Simulation summary

We ran r2SCAN+rVV10 on the etch step (*Si)2(*SiH)SiH + H(g) → (*Si)(*SiH)SiH2 + *Si• (H• breaking the Si-Si back bond; biaxially strained by -2%) on H-terminated Si(100)-(2×1) (one H per dimer atom) (1.14 nm² surface cell) and found that its ΔZPE_rxn (separated reactants → product) is 0.19 eV. When the etch step (*Ge)(*GeF)(*Si)SiF + F2(g) → (*GeF)(*Si)SiF2 + *GeF (F2 breaking the Si-Ge back bond) on (2×1)-reconstructed Si0.5Ge0.5(100) surface with each dimer atom terminated by one fluorine atom (initial coordination shell of Si: F at 1.59 Å, Si at 2.35 Å, two Ge at 2.39 and 2.47 Å, rupture of the 2.39 Å bond, supercell area 1.22 nm²) is calculated with r2SCAN+rVV10 (remark: one random arrangement of the alloy), the ΔZPE_rxn (separated reactants → product) is 0.06 eV. We ran r2SCAN+rVV10 on the etch step *RuOCl2 + *Cl → RuOCl3(g) (the Ru is an adatom, and takes Cl from the terrace) on Ru(10-10) with 1.1 Cl/nm² on the terrace (0.92 nm² surface cell) (remark: r2SCAN+rVV10's magnetism here may be an artefact; the open-shell product is less sure) and found that its zero-point contribution to ΔE_rxn to the separated products is -0.03 eV. We ran r2SCAN+rVV10 on the reaction O-H* + HfCl4 → O-HfCl3* + HCl (first ligand exchange) on hydroxylated monoclinic HfO2(-111), with 2.3 terminal OH, 2.3 bridging OH and 2.3 H2O per nm² (1.31 nm² supercell) (remark: other bonds change too) and found that its zero-point energy correction to the reaction energy (separated reactants to separated products) is -0.14 eV. We ran r2SCAN+rVV10 on the etch step (*N)2SiF2 + F2(g) → (*N)SiF3 + *NF (F2 breaking the Si-N back bond; once the site has reacted with 1 HF) on F/NH-terminated a-Si3N4 (4.3 F/nm², 4.3 NH/nm²) (attack on the 1.74 Å bond of the Si with pre-reaction bonds to F (1.58, 1.58 Å) and N (1.72, 1.74 Å), in a cell of 1.16 nm²) (remark: its edge-sharing tetrahedra may be unusually reactive; one patch of a glass that a learned potential made; one site of one small amorphous model; the surface is metastable, as it has a lower form) and found that its ΔZPE_rxn (separated reactants → product) is 0.05 eV. We ran r2SCAN+rVV10 on the etch step (*CH2)2(*O)SiF + CH3F(g) → (*CH2)2SiF2 + *OCH3 (CH3F breaking the Si-O back bond; CH2 in place of two of the site's O neighbours) on α-cristobalite SiO2(101) surface with 4.9 single silanols/nm² (1.63 nm² surface cell) and found that its ΔZPE_rxn (separated reactants → product) is 0.12 eV.